CaBiCuS3 in P21/m | DFT-r2SCAN | mean atoms-in-molecules (AIM) basin volume for Ca 13.9 Å³ | mean atoms-in-molecules (AIM) basin volume for Bi 21.1 Å³ | mean atoms-in-molecules (AIM) basin volume for Cu 12.8 Å³ | mean atoms-in-molecules (AIM) basin volume for S 28.4 Å³
Mn2FeO5 in Cmcm, orthorhombic | r2SCAN+U | mean atoms-in-molecules (AIM) basin volume for Mn 7.4 Å³ | mean atoms-in-molecules (AIM) basin volume for Fe 8.2 Å³ | mean atoms-in-molecules (AIM) basin volume for O 13.0 Å³
MgAg4Au2 in P1, triclinic | DFT-r2SCAN | mean atoms-in-molecules (AIM) basin volume for Mg 5.9 Å³ | mean atoms-in-molecules (AIM) basin volume for Ag 18.3 Å³ | mean atoms-in-molecules (AIM) basin volume for Au 21.2 Å³
Na2MgSiO4 in Pc, monoclinic | DFT-r2SCAN | mean atoms-in-molecules (AIM) basin volume for Na 8.8 Å³ | mean atoms-in-molecules (AIM) basin volume for Mg 5.1 Å³ | mean atoms-in-molecules (AIM) basin volume for Si 2.8 Å³ | mean atoms-in-molecules (AIM) basin volume for O 18.8 Å³
Zr2IrPt in Pmc21 | DFT-r2SCAN | mean atoms-in-molecules (AIM) basin volume for Zr 13.3 Å³ | mean atoms-in-molecules (AIM) basin volume for Ir 24.4 Å³ | mean atoms-in-molecules (AIM) basin volume for Pt 24.1 Å³
Tm4Os7Ge6 in Im-3m | DFT-r2SCAN | mean atoms-in-molecules (AIM) basin volume for Tm 13.2 Å³ | mean atoms-in-molecules (AIM) basin volume for Os 19.3 Å³ | mean atoms-in-molecules (AIM) basin volume for Ge 15.9 Å³
Sc2PdSn in P21/m, monoclinic | DFT-r2SCAN | mean atoms-in-molecules (AIM) basin volume for Sc 12.2 Å³ | mean atoms-in-molecules (AIM) basin volume for Pd 27.7 Å³ | mean atoms-in-molecules (AIM) basin volume for Sn 31.7 Å³
RbSb2S4 in P-1, triclinic | r2SCAN+rVV10 | mean atoms-in-molecules (AIM) basin volume for Rb 27.5 Å³ | mean atoms-in-molecules (AIM) basin volume for Sb 22.9 Å³ | mean atoms-in-molecules (AIM) basin volume for S 28.8 Å³
ZnIn4Ga3 in C2/m, monoclinic | DFT-r2SCAN | mean atoms-in-molecules (AIM) basin volume for Zn 16.4 Å³ | mean atoms-in-molecules (AIM) basin volume for In 25.5 Å³ | mean atoms-in-molecules (AIM) basin volume for Ga 19.3 Å³
ScPd2Si2 in P4/nmm, tetragonal | DFT-r2SCAN | mean atoms-in-molecules (AIM) basin volume for Sc 11.8 Å³ | mean atoms-in-molecules (AIM) basin volume for Pd 20.1 Å³ | mean atoms-in-molecules (AIM) basin volume for Si 14.3 Å³
Mn3TiS6 in R3, rhombohedral | DFT-r2SCAN | mean atoms-in-molecules (AIM) basin volume for Mn 10.4 Å³ | mean atoms-in-molecules (AIM) basin volume for Ti 9.1 Å³ | mean atoms-in-molecules (AIM) basin volume for S 23.8 Å³
Li3Ni2H7 in I4/mmm | DFT-r2SCAN | mean atoms-in-molecules (AIM) basin volume for Li 3.5 Å³ | mean atoms-in-molecules (AIM) basin volume for Ni 12.1 Å³ | mean atoms-in-molecules (AIM) basin volume for H 7.3 Å³
Mg2Ta2FeCoIr2 in P-4m2, tetragonal | DFT-r2SCAN | mean atoms-in-molecules (AIM) basin volume for Mg 4.8 Å³ | mean atoms-in-molecules (AIM) basin volume for Ta 14.1 Å³ | mean atoms-in-molecules (AIM) basin volume for Fe 14.8 Å³ | mean atoms-in-molecules (AIM) basin volume for Co 15.1 Å³ | mean atoms-in-molecules (AIM) basin volume for Ir 25.0 Å³
SrYAuSe3 in C2/m | r2SCAN+rVV10 | mean atoms-in-molecules (AIM) basin volume for Sr 19.0 Å³ | mean atoms-in-molecules (AIM) basin volume for Y 14.9 Å³ | mean atoms-in-molecules (AIM) basin volume for Au 25.3 Å³ | mean atoms-in-molecules (AIM) basin volume for Se 31.4 Å³
PdCuGa6 in C2/m | DFT-r2SCAN | mean atoms-in-molecules (AIM) basin volume for Pd 18.2 Å³ | mean atoms-in-molecules (AIM) basin volume for Cu 13.2 Å³ | mean atoms-in-molecules (AIM) basin volume for Ga 17.2 Å³
Pb3TiO5 in P21, monoclinic | DFT-r2SCAN | mean atoms-in-molecules (AIM) basin volume for Pb 25.1 Å³ | mean atoms-in-molecules (AIM) basin volume for Ti 8.5 Å³ | mean atoms-in-molecules (AIM) basin volume for O 15.8 Å³
CrNbSe5 in P21/m, monoclinic | r2SCAN+rVV10 | mean atoms-in-molecules (AIM) basin volume for Cr 10.4 Å³ | mean atoms-in-molecules (AIM) basin volume for Nb 12.9 Å³ | mean atoms-in-molecules (AIM) basin volume for Se 25.6 Å³
Sc4Ir2Cu3 in P-3m1, trigonal | DFT-r2SCAN | mean atoms-in-molecules (AIM) basin volume for Sc 10.6 Å³ | mean atoms-in-molecules (AIM) basin volume for Ir 27.2 Å³ | mean atoms-in-molecules (AIM) basin volume for Cu 16.9 Å³
Tl4CaCd3F12 in Im-3m, cubic | DFT-r2SCAN | mean atoms-in-molecules (AIM) basin volume for Tl 28.8 Å³ | mean atoms-in-molecules (AIM) basin volume for Ca 11.0 Å³ | mean atoms-in-molecules (AIM) basin volume for Cd 13.5 Å³ | mean atoms-in-molecules (AIM) basin volume for F 14.8 Å³
CaNi2Ga2 in I4/mmm | DFT-r2SCAN | mean atoms-in-molecules (AIM) basin volume for Ca 13.5 Å³ | mean atoms-in-molecules (AIM) basin volume for Ni 16.0 Å³ | mean atoms-in-molecules (AIM) basin volume for Ga 18.7 Å³
Ni4Pt5 in C2/m, monoclinic | DFT-r2SCAN | mean atoms-in-molecules (AIM) basin volume for Ni 10.1 Å³ | mean atoms-in-molecules (AIM) basin volume for Pt 16.1 Å³
Li3AgHg in C2/c, monoclinic | DFT-r2SCAN | mean atoms-in-molecules (AIM) basin volume for Li 3.8 Å³ | mean atoms-in-molecules (AIM) basin volume for Ag 34.0 Å³ | mean atoms-in-molecules (AIM) basin volume for Hg 38.4 Å³
C10H16BrN2O2S4Sb in P-1, triclinic | r2SCAN+rVV10 | mean atoms-in-molecules (AIM) basin volume for N 10.6 Å³ | mean atoms-in-molecules (AIM) basin volume for H 6.3 Å³ | mean atoms-in-molecules (AIM) basin volume for Sb 25.5 Å³ | mean atoms-in-molecules (AIM) basin volume for C 7.8 Å³ | mean atoms-in-molecules (AIM) basin volume for O 14.0 Å³ | mean atoms-in-molecules (AIM) basin volume for S 28.7 Å³
CaAg6Zn6 in Immm, orthorhombic | DFT-r2SCAN | mean atoms-in-molecules (AIM) basin volume for Ca 13.7 Å³ | mean atoms-in-molecules (AIM) basin volume for Ag 19.5 Å³ | mean atoms-in-molecules (AIM) basin volume for Zn 14.4 Å³
Ti6CuP2 in P-62m, hexagonal | DFT-r2SCAN | mean atoms-in-molecules (AIM) basin volume for Ti 11.8 Å³ | mean atoms-in-molecules (AIM) basin volume for Cu 20.0 Å³ | mean atoms-in-molecules (AIM) basin volume for P 22.0 Å³
La6Cu2Ag in Immm | DFT-r2SCAN | mean atoms-in-molecules (AIM) basin volume for La 30.4 Å³ | mean atoms-in-molecules (AIM) basin volume for Cu 25.0 Å³ | mean atoms-in-molecules (AIM) basin volume for Ag 36.1 Å³
CrGeSe3 in P21/m, monoclinic | r2SCAN+rVV10 | mean atoms-in-molecules (AIM) basin volume for Cr 10.7 Å³ | mean atoms-in-molecules (AIM) basin volume for Ge 15.4 Å³ | mean atoms-in-molecules (AIM) basin volume for Se 27.5 Å³
Y2NiRh2Si3 in Amm2 | DFT-r2SCAN | mean atoms-in-molecules (AIM) basin volume for Y 14.8 Å³ | mean atoms-in-molecules (AIM) basin volume for Ni 18.5 Å³ | mean atoms-in-molecules (AIM) basin volume for Rh 18.9 Å³ | mean atoms-in-molecules (AIM) basin volume for Si 16.4 Å³
ZnSc4Se2S in P2/m | DFT-r2SCAN | mean atoms-in-molecules (AIM) basin volume for Zn 27.7 Å³ | mean atoms-in-molecules (AIM) basin volume for Sc 11.6 Å³ | mean atoms-in-molecules (AIM) basin volume for Se 28.9 Å³ | mean atoms-in-molecules (AIM) basin volume for S 26.0 Å³
Rb3SrPb2F9 in P-3m1, trigonal | DFT-r2SCAN | mean atoms-in-molecules (AIM) basin volume for Rb 30.0 Å³ | mean atoms-in-molecules (AIM) basin volume for Sr 17.0 Å³ | mean atoms-in-molecules (AIM) basin volume for Pb 21.3 Å³ | mean atoms-in-molecules (AIM) basin volume for F 19.2 Å³
Ti2NbPt9 in P4/mmm, tetragonal | DFT-r2SCAN | mean atoms-in-molecules (AIM) basin volume for Ti 8.9 Å³ | mean atoms-in-molecules (AIM) basin volume for Nb 11.6 Å³ | mean atoms-in-molecules (AIM) basin volume for Pt 17.1 Å³
Y4NiIr2 in R-3m, rhombohedral | DFT-r2SCAN | mean atoms-in-molecules (AIM) basin volume for Y 16.1 Å³ | mean atoms-in-molecules (AIM) basin volume for Ni 20.1 Å³ | mean atoms-in-molecules (AIM) basin volume for Ir 35.5 Å³